PBEsol predicts that TiHfCN [P4/mmm] has a K0 of 277 GPa.

r²SCAN gives fluorite-type cobalt disilicide [Fm-3m] ([001] axis strained uniaxially by -0.75%) a (ρλ)_ab of 9.262 10⁻¹⁶ Ω m², a (ρλ)_c of 9.448 10⁻¹⁶ Ω m², a strain-induced change in total energy of 0.305 meV/atom and a tension-positive uniaxial stress of -1.099 GPa.

PBEsol predicts that D022 tantalum trialuminide has a K0 of 139 GPa.

PBEsol gives hexagonal ordered Zr0.5Hf0.5N [P-6m2] an enthalpy of formation of -1.87 eV atom⁻¹.

Experimentally, unstrained SiC (3C, F-43m) has an electron mass of 0.32 m_e (conductivity). GFN1-xTB (tight binding) predicts that zinc-blende silicon carbide ([001] axis strained uniaxially by -1%) (remark: doubtful: the result may have an error that comes from the set-up or the analysis) has an electron band mass of 0.43 m0.

PBEsol predicts that tetragonal TaRhCo2 [P4/mmm] has a c13 of 197.8 GPa, a c33 of 415.4 GPa, a c44 of 195.0 GPa, a Hill-averaged Poisson ratio of 0.268, a vL (polycrystal) of 6.010 km s⁻¹ and a vt (polycrystal) of 3.381 km s⁻¹.

AM05 predicts that 2H-CuInO2 [P63/mmc] has a calculated direct band gap of 0.600 eV.

WC gives rock-salt scandium bismuthide a calculated band gap Eg of 0.00 eV.

mBJ predicts that LiI [Fm-3m] (+0.75% biaxial strain in the (001) plane) (remark: doubtful) has an electron band mass of 0.60 m0.

r²SCAN gives NaTl-type LiZn [Fd-3m] a ρ(300 K) of 7.2 uOhm cm.

In experiments on unstrained BP (sphalerite, F-43m), the Debye temperature is 980 K (approximate, low-temperature form). PBEsol predicts that wurtzite boron phosphide [P63mc] ((11-20) plane strained biaxially by -1.2%) has a vL (polycrystal) of 11.53 km s⁻¹, a vt (polycrystal) of 7.397 km s⁻¹ and a Debye temperature derived from elastic moduli of 1078 K.

PBEsol on HSE06 bands+SOC predicts that rhombohedral AlBAs2 [R3m] has a mobility of holes parallel to the basal plane at T = 300 K of 852.0 cm²/(V s), a μh along c at 300 K of 193.2 cm²/(V s), an average hole mobility in the strained plane at 300 K of 852.0 cm²/(V s) and an out-of-plane hole mobility at 300 K (normal to the strain plane) of 193.2 cm²/(V s).